Simulation summary

With rev-vdW-DF2, we obtain for CH3CN on the mixed aluminum/nickel-terminated NiAl (110) surface a C-N bond length of the adsorbed species of 1.32 Å.